Computed values

Formula  Space group  Case  Theory  Remark  Result
monoclinic hafnium dioxide  -  (F$_{\mathrm{O}}$–In$_{\mathrm{Hf}}$) defect complex, charge -1, spin 1/2, on the O site with 3 Hf at a mean 2.08 Å, about C1 symmetry, nucleus: O with 2 Hf at 2.01 to 2.02 Å and 1 In at 2.29 Å, 2.29 Å from the atom with the most spin  DD-PBE0 on HSE06 geometries  this charge is never the stable one  isotropic ¹⁷O hyperfine coupling a -41.4 MHz; axial ¹⁷O hyperfine coupling b (A∥ = a + 2b) -4.95 MHz; quadrupole coupling eQVzz/h of ¹⁷O 0.96 MHz; net spin on the atom (in its Voronoi cell) 0.041 electrons
baddeleyite (zirconium oxide)  -  (Si$_{\mathrm{Zr}}$–Ti$_{\mathrm{Zr}}$) defect complex, charge -1, spin 1/2, about C1 symmetry, nucleus: O with 1 Ti at 2.01 Å and 2 Zr at 2.08 to 2.12 Å, 2.01 Å from the atom with the most spin  DD-PBE0 on HSE06 geometries  -  isotropic ¹⁷O hyperfine coupling a 4.22 MHz; axial ¹⁷O hyperfine coupling b (A∥ = a + 2b) -2.17 MHz; quadrupole coupling eQVzz/h of ¹⁷O -1.14 MHz; net spin on the atom (in its Voronoi cell) 0.011 electrons
α-aluminium oxide  -  (Ge$_{\mathrm{Al}}$–La$_{\mathrm{Al}}$) defect complex, charge 0, spin 1/2, about C1 symmetry, nucleus: O with 3 Al at 1.87 to 2.00 Å and 1 Ge at 2.15 Å, 2.15 Å from the atom with the most spin  DD-PBE0 on HSE06 geometries  this charge is never the stable one  isotropic ¹⁷O hyperfine coupling a -46.8 MHz; axial ¹⁷O hyperfine coupling b (A∥ = a + 2b) -9.04 MHz; quadrupole coupling eQVzz/h of ¹⁷O 2.30 MHz; net spin on the atom (in its Voronoi cell) 0.054 electrons
ordered Hf$_{0.5}$Zr$_{0.5}$O$_{2}$  Pc  (Al$_{\mathrm{Zr}}$–W$_{\mathrm{Hf}}$) defect complex, polar orthorhombic phase, Hf and Zr in alternate (001) planes, charge -1, spin 1, about C1 symmetry, nucleus: O with 1 W at 2.05 Å, 1 Al at 2.08 Å, 1 Zr at 2.11 Å and 1 Hf at 2.24 Å, 2.05 Å from the atom with the most spin  HSE06  -  isotropic ¹⁷O hyperfine coupling a 1.11 MHz; axial ¹⁷O hyperfine coupling b (A∥ = a + 2b) 2.58 MHz; quadrupole coupling eQVzz/h of ¹⁷O -2.45 MHz; field-gradient asymmetry η 0.34; net spin on the atom (in its Voronoi cell) 0.058 electrons; net p spin on the atom (in its PAW sphere) 0.012 electrons
rutile germanium oxide  -  Cr$_{\mathrm{Ge}}$ center, charge -1, spin 3/2, about D2h symmetry, nucleus: O with 3 Ge at 1.86 to 1.92 Å, 3.46 Å from the atom with the most spin, mean of 4 alike  DD-PBE0 on HSE06 geometries  -  isotropic ¹⁷O hyperfine coupling a -0.99 MHz; axial ¹⁷O hyperfine coupling b (A∥ = a + 2b) -0.26 MHz; quadrupole coupling eQVzz/h of ¹⁷O 7.94 MHz; net spin on the atom (in its Voronoi cell) 0.002 electrons
monoclinic gallia  -  (N$_{\mathrm{O}}$–Zn$_{\mathrm{Ga}}$) defect complex, charge +3, spin 1/2, on the Ga site with 4 O at a mean 1.84 Å and the O site with 3 Ga at a mean 1.91 Å, about Cs symmetry, nucleus: O with 3 Ga at 1.81 to 1.95 Å, 3.04 Å from the atom with the most spin  r2SCAN on HSE06 geometries  in a test radical the isotropic part was over 25% off the all-electron value  isotropic ¹⁷O hyperfine coupling a -5.02 MHz; axial ¹⁷O hyperfine coupling b (A∥ = a + 2b) -1.93 MHz
anatase titanium(IV) oxide  I4$_{1}$/amd  Co$_{\mathrm{Ti}}$ center, charge 0, spin 1/2, about C2v symmetry, nucleus: O with 3 Ti at 1.93 to 1.98 Å, 3.83 Å from the atom with the most spin, mean of 4 alike  DD-PBE0 on HSE06 geometries  a lower, rearranged state exists  isotropic ¹⁷O hyperfine coupling a -1.15 MHz; axial ¹⁷O hyperfine coupling b (A∥ = a + 2b) -1.11 MHz; quadrupole coupling eQVzz/h of ¹⁷O -1.19 MHz; net spin on the atom (in its Voronoi cell) 0.006 electrons